DFT results

Crystal & Case & Theory & Remark & Result \\
\hline
N on Si's site with added H near the interface of nitrided SiO2 on 4H-SiC(11-20) & site 2.3 Å into 4H-SiC from slab interface 1 & HSE06 & one site in one model & net spin moment (charge state -2) 0.00 μB \\
one fluorine atom on suspended monolayer 1H-WS$_2$ with a single top-side sulfur vacancy & as landed from underneath & rev-vdW-DF2 on r2SCAN+rVV10 geometries & - & net spin moment 1 μB \\
Ga on Si's site near the interface of Si3N4 on the polar faces of Al0.25Ga0.75N & 5.0 Å into the amorphous Si3N4 from interface 2, the N face, (000-1), of Al0.25Ga0.75N against Si3N4, at a site bonded to 4 N & HSE06 & one site in one model & net spin moment (charge state 0) 1 μB; length of the Ga atom's shortest bond, to N (charge state 0) 1.898 Å; intrinsic atomic orbital (IAO) charge of the Ga atom (charge state 0) 0.93 e; largest Hirshfeld spin of one atom, on N (charge state 0) 0.54 μB \\
F-decorated V_O near the interface between the (001) face of monoclinic HfO$_2$ and amorphous SiO$_2$ & 5.9 Å from interface 1 in m-HfO$_2$ & HSE06 & one site in one model & net spin moment (charge state +1) 0.00 μB; length of the F atom's shortest bond, to Hf (charge state +1) 2.147 Å; intrinsic atomic orbital (IAO) charge of the F atom (charge state +1) -0.47 e \\
Ti on Ga's site with added H near the interface of amorphous Al2O3 on β-Ga2O3(-201) & β-Ga$_2$O$_3$, 2.3 Å from interface 1 & HSE06 & one site in one model; its depth differs with its charge & net spin moment (charge state 0) 0.00 μB \\
nitrogen on the oxygen site near the interface of a-HfO$_2$ on a-InGaZn$_4$O$_7$ & layer: amorphous InGaZn$_4$O$_7$, distance from interface 2: 4.0 Å, bonded atoms: 1 Ga + 2 Zn & HSE06 & one site in one model & net spin moment (charge state +1) 0.00 μB; length of the N atom's shortest bond, to O (charge state +1) 1.504 Å; intrinsic atomic orbital (IAO) charge of the N atom (charge state +1) -0.90 e \\
As vacancy close to the In$_{0.5}$Ga$_{0.5}$As(110)/Al$_2$O$_3$ interface & depth 5.0 Å into In$_{0.5}$Ga$_{0.5}$As from interface 1 (top In$_{0.5}$Ga$_{0.5}$As(110)/Al$_2$O$_3$ interface), bonded to 2 Ga and 2 In & HSE06 & one site in one model & net spin moment (charge state -3) 0.00 μB; shortest distance across the vacancy, Ga-In (charge state -3) 2.67 Å \\
interstitial Si near the interface of Si4O5N2 on Si(001) & 1.6 Å into the Si from interface 1, bonded to 1 N + 1 O + 1 Si at charge +2, bonded to 2 Si at charge -1 & HSE06 & one site in one model; its depth differs with its charge & net spin moment (charge state +2) 0.00 μB; length of the Si atom's shortest bond, to O (charge state +2) 1.793 Å; intrinsic atomic orbital (IAO) charge of the Si atom (charge state +2) 0.65 e \\
single Si vacancy in the near-interface region of Al$_2$O$_3$ on (001)-oriented Si & Si side of interface 1 (upper Si(001) face adjoining Al$_2$O$_3$), depth 4.6 Å, site with 4 Si neighbors & HSE06 & one site in one model & net spin moment (charge state -1) 1 μB; shortest distance across the vacancy, Si-Si (charge state -1) 3.02 Å; largest Hirshfeld spin of one atom, on Si (charge state -1) 0.21 μB \\
interstitial O near the interface of a-SiO$_2$ on a-InGaZnO$_4$ (interface model 2) & in amorphous InGaZnO$_4$, 4.0 Å from interface 2, coordinated by 2 In and 1 Zn in charge state +1 and by 2 In and 1 Zn in charge state -2 & HSE06 & one site in one model; the defect moves or rebonds away from this site & net spin moment (charge state -2) 0.00 μB; length of the O atom's shortest bond, to Zn (charge state -2) 1.946 Å; intrinsic atomic orbital (IAO) charge of the O atom (charge state -2) -0.99 e \\
V_O with 2 N substituting for 2 adjacent O, near the amorphous Al$_2$O$_3$/amorphous In$_3$GaZn$_2$O$_8$ interface & within non-crystalline In$_3$GaZn$_2$O$_8$, 0.4 Å from interface no. 1 & HSE06 & one site in one model; involves a charge at which two N have bonded as N2 or its anion & net spin moment (charge state +6) 0.00 μB \\
one F atom on free-standing graphene with a divacancy whose 4 rim atoms each carry one H & where the atom lands & HSE06-D3(BJ) on r2SCAN+rVV10 geometries & - & net spin moment 1 μB \\